Computed values

- Ru(CH2CHCH2)* + O* → Ru(CH2CCH2)* + OH* on Ru(0001): rev-vdW-DF2 (remark: this method puts whole depositions too far uphill) surface reaction energy ΔE, each adsorbate in its own cell 0.60 eV
- clean Mo(110) surface, reaction MoCp2H2 → C10H11Mo* + H* (by C-H scission; MoCp2H2 = bis(cyclopentadienyl)dihydridomolybdenum) at a full inhibitor layer of butanethiol (bound by BuSH → C4H9S* + ½ H2; 5.9 per nm²), less one molecule per cell,, 1.54 nm² surface unit cell: r²SCAN+rVV10 (remark: not checked against measurements; the inhibitors move aside, over an unknown barrier) reaction energy before product desorption, relative to the separated reactants 0.29 eV